According to r²SCAN, Lu3CSb (Pm-3m, cubic) has an E_f of -0.73 eV atom⁻¹.
At the PET-MAD level, the (001) surface of NdNiRuP2 (P4/nmm) shows a MLIP transition-state energy for CO dissociation on MLIP-relaxed structures of -1.55 eV, an adsorption energy of intact CO from a machine-learned potential, with geometries optimized by the same potential of -2.40 eV and a CO dissociation final-state energy EFS (adjacent fragments, ML potential energies and geometries) of -2.73 eV.
According to RPBE, the (001) ThCr2Si2-type Ir2YSi2 surface has a nitrogen adsorption energy calculated with the RPBE functional of -1.15 eV.
According to r²SCAN, Al7Cu16Sc6 (Fm-3m, cubic) has a net magnetic moment μ of 0.04 μ_B/atom.
According to r²SCAN, the (10-10) Hg5Pd3Cs surface (P6/mmm, hexagonal) has a surface energy of 0.49 J m⁻².
At the PBEsol level, Sc5Sb3 (P4/nmm, tetragonal) shows a ρ of 5.34 g/cm3 and a DOS at the Fermi level of 0.67 per eV per atom.
According to HSE06+D3, CdAlI4 (P-1) has a calculated band gap of 3.24 eV.
At the r2SCAN+rVV10 level, PdCsSb (P4/nmm, tetragonal) shows a ρ of 6.26 g/cm3, an E_coh of 3.17 eV atom⁻¹ and a DOS at the Fermi level of 0.811 per eV per atom.
According to PBEsol, MoTe2: monolayer MoTe2 with 3 Mo added, structure 71f89e has a net change in energy since the start of -0.83 eV.
At the r²SCAN level, PbI2 (Pmmn) shows an ion-clamped dielectric constant (r²SCAN) of 5.88. In experiments on PbI2 (P-3m1), the electronic permittivity is 5.9 (along c, infrared reflectivity).
According to r2SCAN+rVV10, SnGaCuSe4 (I-4, tetragonal) has an average volume per atom of 24.6 Å³/atom.
At the PBE bands corrected to HSE06 with PBE electron-phonon scattering, in energy-diffusion and device equations level, 20 µm of 4H-Al3GaN4, doped to 4e15 cm⁻³ shows a voltage at breakdown of 7210 V.
At the r²SCAN level, Mn2YSi2 (I4/mmm, tetragonal) shows a ρ of 5.36 g/cm3, a formation energy ΔEcp relative to the most competing phases of -49 meV per atom, an E_coh of 4.61 eV atom⁻¹ and a DOS at the Fermi level of 0.38 per eV per atom. In the lab, it shows a density of 5.18 g/cm³ (ThCr2Si2 type, powder, 293 K, from lattice constants, neutron diffraction).
According to effective-mass theory with HSE06 parameters and dopant level, GaP with 2×10¹³ cm⁻³ Be at +0.55% strain has a dopant ionization energy of 45.1 meV and a √⟨r²⟩ of 2.48 nm.
According to PBEsol, Mo2MgB2 (P4/mbm, tetragonal) has a ρ of 7.07 g/cm3 and a DOS at the Fermi level of 0.65 per eV per atom.
At the r²SCAN level, Al2Cu7Ca3 (R-3m, rhombohedral) shows an average volume per atom of 16.5 Å³/atom.
According to HSE06, BaSb2O6 (P-31m) has a calculated direct band gap of 4.94 eV.
According to r2SCAN+rVV10, the (010) surface of Ba3MgS3Cl2 (Pnma) has a surface energy of 0.57 J m⁻².
At the PBEsol level, Sb in Ir at 800 °C shows an Eb(solute–vacancy) of 0.683 eV, an Ω_rel of the solute of 5.04 Å^3 and a ν0 of 2.22 THz.
At the r2SCAN+rVV10 level, the (001) BiNiLa surface (P4/nmm, tetragonal) (nonmagnetic calculation) shows a workfunction of 2.58 eV.
According to r²SCAN, a neutral vacant O site (Va_O) in NiCuO3 (R-3, rhombohedral) (μ_O at the O-rich limit) has a formation enthalpy of 1.65 eV.
At the r²SCAN level, K2MgF4 (I4/mmm) shows a weighted surface energy γ̄ (Wulff shape) of 0.37 J m⁻², a Wulff area ratio A_{hkl}/A_total for the dominant form of 53 %, a flatness of the Wulff polyhedron of 2.05, an elongation ratio of the Wulff shape of 1, a sphericity of the equilibrium crystal shape of 0.79 and a formation energy E_f of 5 nm NPs of -3.346 eV atom⁻¹.
At the r²SCAN level, AuPdBa2 (Pmmn, orthorhombic) shows an average volume per atom of 32.3 Å³/atom.
At the PBEsol level, Rh2ThP2 (P4/nmm, tetragonal) shows a net magnetic moment μ of 0.00 μ_B/atom.
At the r²SCAN level, the (001) surface of BaLaPr2Ni4 (P21/m) (no spin) shows a workfunction of 2.08 eV.
According to r2SCAN+rVV10, Sn3Nb (Cmce, orthorhombic) has a ρ of 7.24 g/cm3, a formation energy ΔEcp relative to the most competing phases of 136 meV per atom, an E_coh of 4.28 eV atom⁻¹ and a DOS at the Fermi level of 0.19 per eV per atom.
According to PBE, the (10-12) Au2Ba surface (P6/mmm, hexagonal) has a surface energy of 0.53 J m⁻².
According to r²SCAN, yttrium orthoaluminate (R-3c, rhombohedral) has a ρ of 5.39 g/cm3 and an E_coh of 6.86 eV atom⁻¹. Measurements on YAlO3 (perovskite, Pnma) find a density of 5.37 g/cm³ (single crystal).
At the PBE level, BiCuCa (P63/mmc, hexagonal) shows a calculated band gap of 0.00 eV.
At the optB86b-vdW level, tetragonal bismuth oxychloride (P4/nmm, tetragonal) shows a ρ of 7.68 g/cm3 and a formation energy ΔEcp relative to the most competing phases of -123 meV per atom. Experimentally, it has a density of 7.717 g/cm³ (tetragonal, E0_1 type).
According to r2SCAN+U, NiBiLaO6 (P312, trigonal) has an E_f of -1.72 eV atom⁻¹.
According to r2SCAN with broken-symmetry determinants, the OV⁰ defect with three cap-site Sn atoms in cubic SiC strained by (+0.8%, +0.8%, −1.5%) has an energy of the singlet state above the triplet of 0.17 eV.